DFT results

According to DFT (PBEsol), Ca6 Hf1 O8 in Fm-3m has a conduction-band effective mass of 0.68 m0. According to HSE06 hybrid DFT, ScIrBi in F-43m has a density of states within about 0.4 eV of the Fermi energy of 0.605 states/eV per atom. According to r2SCAN meta-GGA, a neutral Te-on-Zn antisite (next to 1 S and 3 Te) in Zn8SSeTe6 in Pmm2 (32-atom cell) has an average outward movement of the atoms coordinating the defect site of 0.289 Å and a maximum change in position of a host atom of 0.675 Å. According to r2SCAN+SOC, the (010) surface plane of Au1 Ca4 N2 Sn1 in Amm2 (7.0 Å thick film) (remark: doubtful: it includes the strain energy of another functional's geometry) has a surface energy per unit area of 1.06 J/m^2. According to DFT (PBEsol), Al3 Sc2 Si2 in C2/m has an incompressibility of 101 GPa. At the DFT (PBEsol) level, Ag2 Cu21 Ir1 in P2/m shows an average volume per atom of 11.9 Å³/atom. At the r2SCAN+rVV10 level, neutral antisite boron on the aluminum sublattice in Al1 B4 Ti3 in Pmmm (32-atom supercell, elemental reference states) shows an energy of formation of 1.85 eV. At the r2SCAN+rVV10 level, Hf substituting for Ta in TiTaCo2Al4 in P4mm (1 in 4) shows a density of states within about 0.4 eV of the Fermi energy of 0.630 states/eV per atom. According to TM, an aluminum dopant on a tungsten site in WP2 (tungsten diphosphide) in Cmc21 (1-in-12 replacement) has a density of states within about 0.4 eV of the Fermi energy of 0.222 states/eV per atom. According to DFT (PBEsol), Ta substituting for Nb (6-fold site) in Nb3Si2 in P4/mbm (1 in 18) has a density of states within about 0.4 eV of the Fermi energy of 0.593 states/eV per atom. At the DFT (PBEsol) level, the (101) surface plane of As1 Sc1 Y1 in P4/nmm (10.8 Å thick film) shows a surface energy per unit area of 1.67 J/m^2. At the SevenNet-l3i5+D3(BJ) (machine-learned potential) level, a lithium dopant on a selenium site (site 1 of 2) in GaSe (gallium selenide) in P-6m2 (1-in-16 replacement) shows a substitution energy E_sub of 1.12 eV. According to HSE06 hybrid DFT, Ni9 Ti2 Zr1 in C2/m has a density of states within about 0.4 eV of the Fermi energy of 0.182 states/eV per atom. According to DFT (PBEsol), zinc-blende aluminum phosphide in F-43m has a modulus of rigidity (Hill average) of 45.79 GPa, a VRH Young's modulus of 116.9 GPa, an elastic stiffness constant C11 of 128.0 GPa, an elastic stiffness constant C12 of 66.39 GPa, an elastic stiffness constant C44 of 59.70 GPa and a polycrystalline Poisson's ratio ν (Hill average) of 0.276. At the r2SCAN meta-GGA level, a neutral Zn-on-Sc antisite in CaSc2Zn9 in C2/m (36-atom cell) shows an average outward movement of the atoms coordinating the defect site of -0.002 Å and a maximum change in position of a host atom of 0.125 Å. At the MACE-MPA-0 (machine-learned potential) level, Ba4 I4 Te1 in C2/m shows a lowest Γ-point phonon frequency excluding acoustic modes (imaginary reported as negative) of 24.18 cm^-1.